Calculations on Hf0.5Zr0.5O2:(Mg,W) in the polar Pca2₁ phase, on 3.12% and 3.12% of cation sites respectively (stress-free, one quasi-random Hf15Zr15MgWO64 cell, lowest unconstrained path found for polarization reversal in 32 formula units) with r2SCAN (remark: not checked against measurements) yield a polarization switching barrier of 41.1 meV per formula unit.
With LAK on r²SCAN geometries, we obtain for an O atom (neighbours Ga at 1.77 Å (which has 4 O), Ga at 1.90 Å (5 O); 3.57 Å from the defect) at an O vacancy holding one H (charge -1; as H on metal; the missing O was bonded to 3 Ga; nearest metals Ga at 1.6 Å, Ga at 2.1 Å, Ga at 2.2 Å, Zn at 3.2 Å and Ga at 3.6 Å) in a-GaZnO (Ga:Zn = 5:1) (remark: such values missed their lab check; a learned potential made the glass; metals trap two of the electrons) an electric quadrupole coupling constant C_Q of the O-17 nucleus of -6.30 MHz and an asymmetry parameter η of the electric field gradient tensor of 0.26.
Calculations on the reaction RuCl2(CO)3* → RuCl2(CO)2* + CO* on Ru/Si-terminated CsCl-type RuSi(110) precovered with 5.1 Cl per nm² (0.97 nm² cell) with rev-vdW-DF2 (remark: this method missed its lab check on clean surfaces' barriers; the saddle has no imaginary mode on a rigid slab; the layer rearranges into a higher form than its reference, and a lower one may exist) yield a transition-state energy relative to the gas-phase reactant of -1.45 eV and an ETS(covered) − ETS(clean), both relative to the gas phase of 1.20 eV.
With r²SCAN on r²SCAN+rVV10 geometries, we obtain for a surface N atom (bonded to 2 Si, and to W of the adsorbate; level with the adsorbate-free surface's top heavy atom; one of 2 alike) beside reacted WF6 (split into F4W (on N) and 2 × F (on Si)) on bare (10-10) face of beta-Si3N4 (coverage 0.76 per nm²) (remark: other products may be lower) a ground-state Bader charge of N of -1.98 e.
Calculations on the reaction O-H* + O-SiF3* → (O)2SiF2* + HF (later ligand exchange; following O-H* + SiF4 → O-SiF3* + HF; the grafted Si is bonded to one O of the surface) on OH-terminated amorphous SiO2 (4.1 OH/nm²) (1.45 nm² cell) with r²SCAN+rVV10 (remark: one patch of a glass that a learned potential made) yield a ZPE correction to the barrier of -0.05 eV and a change in the reaction energy on including ZPE, with the products fully separated of -0.09 eV.
With r²SCAN+rVV10//rev-vdW-DF2, we obtain for Mo(CH2CHCHCH2)3* dissociation to Mo(CH2CHCHCH2)2(CH2CHCHCH)* + H* on H/Mo(110) with an initial coverage of 11.4 H atoms/nm² (1.75 nm² cell) (remark: the same calculation in rev-vdW-DF2 missed its lab check on clean surfaces' barriers; the barrier may be far too high, as the path may not begin at the reactant's lowest pose) a reaction barrier measured from the adsorbed reactant of 1.19 eV and a transition-state energy relative to the gas-phase reactant of -2.55 eV.
With LAK on r²SCAN geometries, we obtain for an O atom (bonded to 4 In; 3.71 Å from the defect) at interstitial H (charge -1; as H on metal; nearest metals In at 1.8 Å, In at 3.1 Å, In at 3.4 Å, In at 3.5 Å and In at 3.5 Å) in a-InGaZnO (In:Ga:Zn = 4:1:1) (remark: such values missed their lab check; a learned potential made the glass; usually not the lowest form at this charge) an electric quadrupole coupling constant C_Q of the O-17 nucleus of -3.14 MHz.
With r²SCAN+rVV10, we obtain for Nb single atom + V_S(top) in free-standing 1T-TiS2 monolayer (where it lands from below) (remark: this method missed its lab check) a height above the mid-plane of the sheet of -2.05 Å.
With r²SCAN on HSE06 geometries, we obtain for a Ca substitutional on Ga (Ca_Ga) in GaN (charge +1, spin 1, about Cs symmetry, nucleus: Ga with 4 N at 1.94 to 1.95 Å, 4.68 Å from the atom with the most spin, mean of 2 alike) (remark: the isotropic part lacks core polarization; in a test radical the isotropic part was over 25% off the all-electron value) a ⁶⁹Ga isotropic hyperfine coupling of -9.43 MHz and a dipolar hyperfine coupling T(⁶⁹Ga) (A∥ = A_iso + 2T) of 1.26 MHz.
Calculations on interstitial H in amorphous In-Ga-Zn oxide (In:Ga:Zn = 1:1:2) (Fermi level at the conduction band minimum, against ½H2) with HISS (remark: a learned potential made the glass; not checked against measurements) yield a standard deviation among samples of the formation energy at the energetically most favorable site, charge +1 of 0.16 eV.
Calculations on a Ga atom (bonded to 4 O; 2.77 Å from the defect) at interstitial H (charge +1; as a hydroxyl; nearest metals Ga at 2.4 Å, Ga at 2.8 Å, Ga at 2.8 Å, Zn at 2.8 Å and Ga at 2.9 Å) in a-InGaZnO (In:Ga:Zn = 1:2:1) with r2SCAN (remark: such values missed their lab check; a learned potential made the glass; includes a lasting rearrangement of the glass) yield a ⁷¹Ga QCC (C_Q) of -6.4 MHz and an asymmetry parameter η of the electric field gradient tensor of 0.74.
With optB88-vdW//rev-vdW-DF2, we obtain for Rh(CH2CHCH2)(CO)2(a) → Rh(CH2CHCH2)(CO)(a) + CO(a) on oxygen-precovered rhodium (111) at 7.9 O nm⁻² (1.01 nm² cell) (remark: the same calculation in rev-vdW-DF2 missed its lab check on clean surfaces' barriers; the saddle has no imaginary mode on a rigid slab; the layer rearranges into a higher form than its reference, and a lower one may exist; the search may have missed a lower arrangement of the layer) a transition-state energy relative to the gas-phase reactant of -1.55 eV and an ETS(covered) − ETS(clean), both relative to the gas phase of 1.44 eV.
Calculations on the reaction Al(CH3CH(CH2)CH3)2* + ZrF4* → Al(CH3CH(CH2)CH3)2F* + ZrF3* on Al-terminated D023-ZrAl3(110) with rev-vdW-DF2 (remark: this method puts whole depositions too far uphill) yield a reaction energy relative to isolated adsorbed species, without coadsorbate interactions of 0.58 eV.
With binary-encounter-Bethe (BEB) theory on G0W0 levels//ωB97X-D3(BJ), we obtain for gaseous In(SiH3)2 (name: bis(silyl)indium) (remark: this method missed its lab check) a maximum total electron ionization cross section σ_max of 14.8 Å².
Calculations on Si on In's site next to a vacancy of O in bixbyite In2O3 (Ia-3) (charge +3, C1 symmetry, local vibrational mode: the highest of 4) with r2SCAN (remark: its lab check passed, but had no case like this) yield a Δω_harm (²⁸Si→³⁰Si at defect Si) of -11.7 1/cm.
Calculations on an ordered monolayer of the amine C10H6F17N (R-NH2 → RNH2*, R = 1H,1H,2H,2H-perfluorodecyl) on bare rutile SnO2(110) (3.11 molecules per nm², 2 per cell) with r²SCAN+rVV10 on rev-vdW-DF2 geometries (remark: not checked against measurements; sensitive to the slab's thickness) yield a per-molecule reaction energy ΔEr (from the uncoated surface and gaseous reactant, ΔEr < 0 favorable) of -2.75 eV.
Calculations on C_O with added H near the a-SiO2/a-InGaZnO4 interface (6.4 Å into the amorphous InGaZnO4 from interface 2) with r2SCAN (remark: one site in one model; a metastable level in HSE06; the glass itself may hold the carrier; includes a wider rearrangement of the stack; an unsure charge correction; its depth differs with its charge; the same calculation in HSE06 missed its lab check) yield a +4/+3 CTL referenced to the VBM of amorphous InGaZnO4 of 0.55 eV.
Calculations on V_La-mediated Be_La diffusion in hexagonal La2O3 (path: the lowest for long-range travel within one plane, charge -4) with PBEsol (remark: the pair may not be bound; not checked against measurements) yield a migration energy ΔEm of 0.85 eV.
With optB88-vdW//rev-vdW-DF2, we obtain for chd adsorbed on Ir(111) precovered with 1.9 hfac per nm² (1.61 nm² cell, chd: 1,3-cyclohexadiene, hfac: hexafluoroacetylacetonate) (remark: the same calculation in rev-vdW-DF2 missed its lab check on clean surfaces; the clean surface's cell may differ in width) a change in adsorbate binding energy from the clean surface (positive = weakened, negative = strengthened) of -0.11 eV.
Calculations on the reaction Cu(hfac)(cod)* → Cu(CF3C(O)CC(CF3)O)(cod)* + H* on Al-terminated θ-CuAl2(001) precovered with 3.8 CH3 per nm² (1.83 nm² cell, cod: 1,5-cyclooctadiene, hfac: hexafluoroacetylacetonate) with harmonic transition-state theory on optB88-vdW//rev-vdW-DF2 (remark: the same calculation in rev-vdW-DF2 missed its lab check on clean surfaces' barriers; the surface itself rearranges; the search may have missed a lower arrangement of the layer; may be too fast, as any rise to the separated fragments isn't counted) yield a log10 of the reactive sticking probability at 300 °C, assuming no blocking by the layer of 0.0.
Calculations on Os on Zr's site in monoclinic ZrO2 (P21/c) (charge +1, spin 3/2, about C1 symmetry, nucleus: Zr with 7 O at 2.04 to 2.25 Å, 3.22 Å from the atom with the most spin) with DD-PBE0 on HSE06 geometries (remark: hardly checked against measurements for such a metal; the isotropic part is numerically unsure by about 3 MHz; the isotropic part lacks core polarization) yield an isotropic ⁹¹Zr HFCC of -7.67 MHz.
Calculations on an O atom (bonded to 1 In and 3 Zn; 3.63 Å from the defect) at an O vacancy with one H 2.7 Å away (charge -1; as H on metal; the missing O was bonded to 3 In and 1 Zn; the metals nearest to the vacant site are In at 1.5 Å, In at 2.1 Å, Zn at 2.2 Å, In at 2.4 Å and In at 3.7 Å) in amorphous In-Zn oxide (In:Zn = 2:1) with r2SCAN (remark: not checked against measurements; a learned potential made the glass; it may ionize in a larger cell; metals trap two of the electrons, and in HSE06 such forms are almost never as stable as charge +1; without the cell's charged background, about 0.2 eV higher per unit of positive charge; with the core hole its sign may differ) yield an O 1s XPS binding energy shift (initial-state approximation) referenced to the mean of all O sites in the defect-free film of 0.04 eV and an O 1s binding energy shift in the initial-state approximation, relative to the same atom without the defect of -0.02 eV.
With ωB97M-V//r²SCAN+rVV10, we obtain for Si2Cl6 adsorption complex on hydroxylated m-HfO2(-111) (2.3 terminal OH/nm², 2.3 bridging OH/nm², 2.3 H2O/nm²) (coverage 0.76 per nm², intact) (remark: not checked against measurements; at best metastable, as a reacted form is lower in r2SCAN+rVV10; a bond of the surface opens) an electronic adsorption energy ΔE_ads, exothermic negative of -1.94 eV.
With r²SCAN ΔSCF, we obtain for the N-Hf pair (N_O–Hf_Ga) in monoclinic Ga2O3 (charge 0, on the O site with 4 Ga at 1.87 to 2.07 Å and the Ga site with 6 O at 1.94 to 2.07 Å, atom: Ga with 5 O at 1.93 to 2.26 Å and 1 N at 1.95 Å, 1.9 Å from the defect) (remark: such values missed their lab check, which had only other elements) a Ga 2p binding energy shift with respect to the corresponding site in the pristine bulk of -0.31 eV, a Ga 2p core-level binding energy shift relative to the average over Ga sites in the perfect crystal of -0.36 eV, an initial-state Ga 2p binding-energy shift with respect to the corresponding site in the pristine crystal of -0.18 eV and a ΔEB(Ga 2p) due to final-state effects (vs. the same site in the pristine host) of -0.13 eV.